{"formula": "Hf5C4Se", "sg": "R-3m, rhombohedral", "xc": "r2SCAN meta-GGA", "N(E) within ~0.2 eV of EF [states/eV per atom]": 0.400}
{"formula": "Pb2CdSSe2", "sg": "I4mm", "case": "+0.8% biaxial strain in the (001) plane", "xc": "DFT-LDA", "N(E) within ~0.2 eV of EF [states/eV per atom]": 0.086}
{"formula": "ordered Ga0.5Al0.5Sb", "sg": "Cm, monoclinic", "xc": "DFT (PBEsol)", "N(E) within ~0.2 eV of EF [states/eV per atom]": 0.389, "mean Fermi velocity ⟨vF⟩ [10⁵ m/s]": 10.06}
{"formula": "Pd2Ni", "sg": "P-3m1", "xc": "r2SCAN+SOC", "N(E) within ~0.2 eV of EF [states/eV per atom]": 0.838, "largest on-site spin moment [Bohr magnetons]": 1.109, "largest absolute orbital contribution to an atom's magnetic moment [Bohr magnetons]": 0.070}
{"formula": "intermetallic SrMg6Al2", "sg": "P4/mmm, tetragonal", "case": "-0.75% biaxial strain in the (001) plane", "xc": "r2SCAN meta-GGA", "remark": "doubtful", "N(E) within ~0.2 eV of EF [states/eV per atom]": 0.350}
{"formula": "platinum tin antimonide (Pt5SnSb)", "sg": "P4/mmm, tetragonal", "xc": "vdW-DF-cx", "N(E) within ~0.2 eV of EF [states/eV per atom]": 0.435}
{"formula": "LaYSbAs", "sg": "R3m, rhombohedral", "xc": "HISS", "N(E) within ~0.2 eV of EF [states/eV per atom]": 0.061}
{"formula": "Y2C electride", "case": "+3.38% shear strain between [11-20] and [0001]", "xc": "DFT-LDA", "N(E) within ~0.2 eV of EF [states/eV per atom]": 0.960, "mean Fermi velocity ⟨vF⟩ [10⁵ m/s]": 2.194}
{"formula": "intermetallic Ni2AuSn4", "sg": "R-3m, rhombohedral", "case": "at 2.5 GPa", "xc": "MS-PBEl", "N(E) within ~0.2 eV of EF [states/eV per atom]": 0.341}
{"formula": "intermetallic Ti4RuAu", "sg": "P4/mmm, tetragonal", "xc": "r2SCAN meta-GGA", "N(E) within ~0.2 eV of EF [states/eV per atom]": 0.560}
{"formula": "θ-Al2Cu", "sg": "I4/mcm, tetragonal", "case": "+1.2% biaxial strain in the (100) plane", "xc": "BEEF-vdW", "N(E) within ~0.2 eV of EF [states/eV per atom]": 0.344}
{"formula": "hafnium iron copper phosphide (Hf4FeCuP2)", "sg": "Pm, monoclinic", "case": "+1% uniaxial strain along [001]", "xc": "BEEF-vdW", "N(E) within ~0.2 eV of EF [states/eV per atom]": 0.625}
{"formula": "intermetallic AgCuBi", "sg": "I4/mmm, tetragonal", "xc": "TPSS", "N(E) within ~0.2 eV of EF [states/eV per atom]": 0.435}
{"formula": "Al5N3PAs", "sg": "R3m, rhombohedral", "case": "on the lattice of Ga5N3PAs", "xc": "DFT (PBEsol)", "remark": "doubtful", "N(E) within ~0.2 eV of EF [states/eV per atom]": 0.112}
{"formula": "NiAgPd2Au2", "sg": "P3m1", "case": "on the lattice of NiAgPd2In2", "xc": "PBEsol+SOC", "N(E) within ~0.2 eV of EF [states/eV per atom]": 1.081, "largest on-site spin moment [Bohr magnetons]": 0.407, "largest absolute orbital contribution to an atom's magnetic moment [Bohr magnetons]": 0.070}
{"formula": "CoPd5", "sg": "R32", "case": "-3% biaxial strain in the (0001) plane", "xc": "TASK", "remark": "doubtful: the run may have ended in a false, metastable or unconverged electronic or spin state", "N(E) within ~0.2 eV of EF [states/eV per atom]": 1.011, "degree of spin polarisation around EF [%]": -73.55, "largest on-site spin moment [Bohr magnetons]": 2.358}
{"formula": "intermetallic Y4AuZn", "sg": "P4/mmm, tetragonal", "case": "+1.2% biaxial strain in the (001) plane", "xc": "r2SCAN meta-GGA", "N(E) within ~0.2 eV of EF [states/eV per atom]": 1.295, "E(ε) − E(0) [meV/atom]": 2.499, "average of the two in-plane principal stresses (tension taken as positive) [GPa]": 1.098}
{"formula": "Mg3IrAu2", "sg": "P4/mmm", "xc": "LAK", "N(E) within ~0.2 eV of EF [states/eV per atom]": 0.257}
{"formula": "InB4P2As3", "sg": "Imm2, orthorhombic", "xc": "r2SCAN meta-GGA", "N(E) within ~0.2 eV of EF [states/eV per atom]": 0.094}
{"formula": "intermetallic Ba2RhPdSn4", "sg": "Amm2, orthorhombic", "case": "+3% biaxial strain in the (100) plane", "xc": "PBEsol+SOC", "remark": "doubtful: the k-mesh, or the interpolation on it, may be too coarse", "N(E) within ~0.2 eV of EF [states/eV per atom]": 0.483}
{"formula": "Mo5Al2C2N", "sg": "R-3m", "case": "at 10 GPa", "xc": "MS2", "N(E) within ~0.2 eV of EF [states/eV per atom]": 0.891}
{"formula": "intermetallic Ca2Zn7Al", "sg": "P-4m2, tetragonal", "case": "on the lattice of Sr2Zn7Al", "xc": "DFT (PBEsol)", "N(E) within ~0.2 eV of EF [states/eV per atom]": 0.460}
{"formula": "intermetallic MgY2Ni4Sn3", "sg": "P-4m2, tetragonal", "case": "on the lattice of MgY2Ni4Ge3", "xc": "r2SCAN meta-GGA", "N(E) within ~0.2 eV of EF [states/eV per atom]": 0.547}
{"formula": "yttrium cobalt carbide (Y3CoC4)", "sg": "C2/m, monoclinic", "xc": "DFT (PBEsol)", "N(E) within ~0.2 eV of EF [states/eV per atom]": 0.266, "isotropic shear modulus μ (Hill approximation) [GPa]": 34.88, "Young's modulus (Voigt–Reuss–Hill average) [GPa]": 95.80, "Poisson's ratio νH in the Hill approximation": 0.373, "aggregate compressional wave velocity VP [km s⁻¹]": 5.588, "polycrystalline transverse sound velocity [km s⁻¹]": 2.512}
{"formula": "intermetallic Ta3Ni5", "sg": "Cmmm, orthorhombic", "xc": "DFT-LDA", "N(E) within ~0.2 eV of EF [states/eV per atom]": 0.616}
{"formula": "Ga2S2Te", "sg": "R-3m, rhombohedral", "case": "-2% biaxial strain in the (0001) plane", "xc": "r2SCAN+D3(BJ)", "N(E) within ~0.2 eV of EF [states/eV per atom]": 0.218, "E(ε) − E(0) [meV/atom]": 9.372, "average of the two in-plane principal stresses (tension taken as positive) [GPa]": -3.542}
{"formula": "intermetallic CuFeBi", "sg": "P4/nmm, tetragonal", "case": "+0.8% uniaxial strain along [001]", "xc": "r2SCAN meta-GGA", "N(E) within ~0.2 eV of EF [states/eV per atom]": 0.405, "degree of spin polarisation around EF [%]": -23.27, "largest on-site spin moment [Bohr magnetons]": 2.962, "orbital contribution to the magnetic moment of the most magnetic element [Bohr magnetons]": 0.098, "E(ε) − E(0) [meV/atom]": 0.227, "axial stress under uniaxial loading (tensile positive) [GPa]": 0.340}
{"formula": "A15 Zr3Au", "xc": "DFT (PBEsol)", "N(E) within ~0.2 eV of EF [states/eV per atom]": 1.073}
{"formula": "intermetallic TaRh", "sg": "P4/nmm, tetragonal", "xc": "DFT (PBEsol)", "N(E) within ~0.2 eV of EF [states/eV per atom]": 0.870, "mean Fermi velocity ⟨vF⟩ [10⁵ m/s]": 3.867}
{"formula": "Pb3Ge2Sn", "sg": "I-4m2", "case": "-0.75% biaxial strain in the (001) plane", "xc": "r2SCAN meta-GGA", "N(E) within ~0.2 eV of EF [states/eV per atom]": 0.227, "E(ε) − E(0) [meV/atom]": 0.795, "average of the two in-plane principal stresses (tension taken as positive) [GPa]": -0.374}
{"formula": "intermetallic Mo4Ru5Al", "sg": "P4/mmm, tetragonal", "case": "+1.5% shear strain between [100] and [001]", "xc": "DFT (PBEsol)", "N(E) within ~0.2 eV of EF [states/eV per atom]": 0.948, "E(ε) − E(0) [meV/atom]": 1.555, "shear stress σs [GPa]": 2.365}
{"formula": "Ni2PtCu4Al3", "sg": "P3m1", "case": "at 16 GPa", "xc": "r2SCAN meta-GGA", "N(E) within ~0.2 eV of EF [states/eV per atom]": 0.344}